DFT results

Y4Co2Zn3 in P2/m by DFT (r2SCAN) → Js 0.084 T, spin polarisation at the Fermi level -3 %
Ni₆AuZnN₂ in No. 225 by DFT (r2SCAN) → Js 0.050 T, spin polarisation at the Fermi level -31 %
FeIrB in Fdd2 by DFT (r2SCAN) → Js 0.97 T, spin polarisation at the Fermi level -54 %
UNCl in No. 12 by r²SCAN+rVV10 → Js 0.39 T, spin polarisation at the Fermi level 100 %
Ba2InSnO6 in Fm-3m by DFT (r2SCAN) → Js 0.079 T, spin polarisation at the Fermi level -99 %
NaGaUCl₆ in No. 163 by r²SCAN+U → Js 0.086 T
Fe₂Sc₂O₇ in No. 227 by r²SCAN+U → Js 0.82 T, spin polarisation at the Fermi level 100 %
MgCr₅Se₈ in No. 216 by DFT (r2SCAN) → Js 0.62 T, spin polarisation at the Fermi level 100 %